DFT results

We ran RPBE at r2SCAN's lattice on the phosphorus–titanium complex (P_{Si}–Ti_{Hf}) in zircon-type HfSiO4 (defect charge 0, point group C2v) and found that its mean separation of the defect's phosphorus atom from 4 neighbouring oxygen atoms is 1.547 angstrom.